Computed values

| formula | system | theory | remark | result |
|---|---|---|---|---|
| SiOCH, modeled as methylated amorphous SiO2 with 2.8 Si-CH3 and 1.4 OH per nm² | reaction O-H* + MoCp2H2 → O-MoH(C5H5)2* + H2 (MoCp2H2 = bis(cyclopentadienyl)dihydridomolybdenum), lateral cell area: 1.45 nm² | r²SCAN+rVV10 | this method missed its lab check on barriers; one patch of a glass that a learned potential made; the slab may have a lower form | ETS − EIS, with the adsorbed state as initial state (IS) 1.96 eV; ETS − E(separated reactants) 1.07 eV |
| non-crystalline InGaZnO4 formed by cooling at 270 kelvin per picosecond | In atom (bonded to 5 O; 3.23 Å from the defect) at an O vacancy holding two H (charge 0; as two H on metals; the missing O was bonded to 2 In and 2 Ga; nearest metals Ga at 1.8 Å, In at 2.1 Å, Ga at 2.4 Å, In at 2.5 Å and In at 3.6 Å) | r²SCAN | such values missed their lab check, which had only other elements; a learned potential made the glass; the sign means little, as η is near 1 | ¹¹⁵In quadrupole coupling C_Q (eQV_zz/h) -236 MHz; quadrupolar asymmetry parameter ηQ 0.98 |